Calculated properties

CsCl-type NiSi, (110)-oriented surface, NSP calculation; r2SCAN; work function: 4.8 eV; vs lab value: NiSi (Pnma): work function 4.84 eV (approximate value)
Hg5SeS4 (P3m1); r²SCAN+rVV10; net magnetic moment: 0.0 μB/atom
NaSCN (Pnma); r²SCAN+rVV10; density: 1.87 g/cm³; energy above competing phases: 65 meV/atom; cohesive energy: 4.63 eV/atom; vs lab value: density 1.73 g/cm³ (rhombic, 293 K)
beta-brass (CuZn); r²SCAN+rVV10; density: 8.72 g/cm³; energy above competing phases: 2 meV/atom; cohesive energy: 3.02 eV/atom; states at Fermi level: 0.23 per eV per atom; vs lab value: density 8.32 g/cm³ (zhanghengite, calculated from X-ray cell)
V<sub>20</sub>GaSi<sub>4</sub>C<sub>7</sub> (Cmm2), (112)-oriented surface; r2SCAN; surface energy: 2.8 J/m2
anatase TiO<sub>2</sub>; r²SCAN+U; energy of a vacancy of O in a face: 4.95 eV
Ti4BeN2 (Cmcm); r2SCAN; density: 4.68 g/cm³; energy above competing phases: -6 meV/atom; cohesive energy: 5.87 eV/atom; states at Fermi level: 0.37 per eV per atom
AgZn<sub>2</sub>InS<sub>4</sub> (I-4); HSE06 with spin-orbit coupling; excess of the least direct gap over the band gap by HSE06 with spin-orbit coupling: 0.00 eV; narrowing of HSE06's band gap by spin-orbit coupling: 0.01 eV
BaSr<sub>2</sub>O<sub>3</sub> (P-3m1), interstitial Al atom (Al<sub>i</sub>); the study of a defect (r²SCAN, against HSE06's band edges); defect's formation energy in mid-gap, under the growth that favours it: -1.31 eV; interstitial's formation energy in mid-gap, from its element: -2.38 eV
Er2Ti2O7 (Fd-3m); DD-r²SCANH (remark: 4f levels left out); computed band gap: 5.0 eV
Hg<sub>7</sub>In<sub>32</sub>IrSe<sub>24</sub> (P1); r²SCAN+rVV10; net magnetic moment: 0.0 μB/atom
AlGeO2 (R-3m), (01-18) surface; r2SCAN; adsorption energy of whole H2 in r2SCAN: -0.06 eV
Y<sub>3</sub>InTe<sub>2</sub> (Immm); r²SCAN+rVV10; density: 6.02 g/cm³; energy above competing phases: 20 meV/atom; cohesive energy: 4.72 eV/atom; states at Fermi level: 0.22 per eV per atom
Sr<sub>7</sub>CrSn<sub>8</sub>F<sub>48</sub> (I4/mmm); r²SCAN0; formation energy: -3.3 eV/atom
Cu4ScAl3(SO4)8 (C2/m); r²SCANh; net magnetic moment: 0.0 μB/atom
B2 HoCd; r2SCAN; formation energy: -0.4 eV/atom
Sr<sub>4</sub>Sn<sub>11</sub>IrO<sub>16</sub> (P1); r2SCAN; computed band gap: 1.1 eV
Cu<sub>2</sub>BeSiTe<sub>4</sub> (I-4); the study of doping limits (r²SCAN+rVV10, against HSE06's band edges); p-type doping limit above the valence-band top: -0.17 eV; n-type doping limit below the conduction-band bottom: 0.80 eV
ZrFe2Si2 (I4/mmm), (001) surface; RPBE (remark: relaxed again to a c axis 11% shorter than its try's); adsorption energy of H by RPBE: -0.19 eV
Ag<sub>2</sub>HgSnSe<sub>3</sub>S (Cm); HSE06+D3; computed least direct gap: 0.61 eV; computed band gap with spin-orbit coupling: 0.56 eV; density: 6.41 g/cm³; energy above competing phases: 24 meV/atom
InHf<sub>3</sub>N<sub>2</sub> (P6<sub>3</sub>/mmc); r²SCAN+rVV10; density: 12.65 g/cm³; energy above competing phases: 26 meV/atom; cohesive energy: 6.82 eV/atom; states at Fermi level: 0.39 per eV per atom
H<sub>5</sub>BNCl (Cmc2<sub>1</sub>); r²SCAN+rVV10; net magnetic moment: 0.0 μB/atom
LiMg3Ga8 (P3m1); r2SCAN; net magnetic moment: 0.0 μB/atom
Y<sub>3</sub>Ga (Pm-3m); r2SCAN; volume: 27 Å³/atom
Ni2SiO4 (Pnma), (100) surface; the study of adsorption in HSE06 (starting from r²SCAN's structures); adsorption energy of CO by HSE06: -0.01 eV
ThBi<sub>2</sub> (Pnma); r2SCAN; net magnetic moment: 0.0 μB/atom
SrZn2As2 (P-3m1), wavelength: 589; HSE06 with independent particles; electronic permittivity by independent particles on HSE06's bands: 9.57
Zr<sub>9</sub>Mo<sub>4</sub>B (P6<sub>3</sub>/mmc), (10-10)-oriented surface; RPBE (remark: on the first side of (10−10), N next to Zr, H to Mo and Zr); energy of NH3's fragments side by side in RPBE: -2.09 eV
Ru<sub>5</sub>Rh<sub>7</sub> (Cmmm); r²SCAN+rVV10; density: 12.56 g/cm³; energy above competing phases: 31 meV/atom; cohesive energy: 6.16 eV/atom; states at Fermi level: 0.89 per eV per atom
Pb<sub>8</sub>Ti<sub>7</sub>GeO<sub>32</sub> (Fmm2); HSE06; net magnetic moment: 0.0 μB/atom
Zr<sub>3</sub>Te<sub>2</sub> (I4/mmm); r²SCAN+D4; bulk modulus: 47 GPa
TiSnO4 (Cmmm); a calculation of effective masses (r²SCAN on HSE06's structure, without spin-orbit coupling); distance from the holes' edge to the other spin's: 0.00 eV